First-principles data

cubic Pd3CaB [Pm-3m, cubic] by r²SCAN -> formation energy -0.6 eV per atom
MgIn2Se4 [P21/m] by r²SCAN -> formation energy -0.9 eV per atom
SrPt3Si2 [P6/mmm] by r²SCAN -> formation energy -0.9 eV per atom
cubic Na9NS3 [Pm-3m, cubic] by r²SCAN -> formation energy -0.8 eV per atom
Rb2MgGeCl6 [R-3] by r2SCAN+rVV10 -> formation energy -1.9 eV per atom
tetragonal TaCsSeF4 [P4/m, tetragonal] by r2SCAN+rVV10 -> formation energy -2.9 eV per atom
fluorite-type NbH2 by r2SCAN+rVV10 -> formation energy -0.3 eV per atom
monoclinic UHgSr2O6 [C2/m, monoclinic] by r²SCAN -> formation energy -2.7 eV per atom
hexagonal ThPbF6 [P-6m2, hexagonal] by r2SCAN+rVV10 -> formation energy -3.7 eV per atom
orthorhombic NaCs2BAs2 [Immm, orthorhombic] by r2SCAN+rVV10 -> formation energy -0.4 eV per atom
trigonal Zn3ONBr [P3m1, trigonal] by r2SCAN+rVV10 -> formation energy -0.6 eV per atom
tetragonal TmOI [P4/nmm, tetragonal] by optB86b-vdW -> formation energy -2.9 eV per atom
cubic InLi2Sb [Fm-3m, cubic] by r²SCAN -> formation energy -0.4 eV per atom
monoclinic TiAuLi2N3 [C2/m, monoclinic] by r2SCAN+D4 -> formation energy -0.9 eV per atom
tetragonal BiCaH [P4/nmm, tetragonal] by r²SCAN -> formation energy -0.5 eV per atom
orthorhombic AuTh [Cmcm, orthorhombic] by r²SCAN -> formation energy -0.7 eV per atom